Calculations on monoclinic NaTi₂PbO₆ (space group C2/c, no. 15) with MACE-MPA-0 (machine-learned potential) yield an enthalpy of formation of -2.49 eV atom⁻¹.

With TM, we obtain for orthorhombic Ag₃NbSe₂Te₂ (space group Fmm2, no. 42) (remark: doubtful: it includes the strain energy of another functional's geometry) an enthalpy of formation of -0.07 eV atom⁻¹.

With N12, we obtain for tetragonal Zr₄RhCo (space group I422, no. 97) an enthalpy of formation of -0.43 eV atom⁻¹.

With revTPSS, we obtain for rhombohedral RuZrWN₂ (space group R3m, no. 160) (remark: doubtful: it includes the strain energy of another functional's geometry) an enthalpy of formation of -0.47 eV atom⁻¹.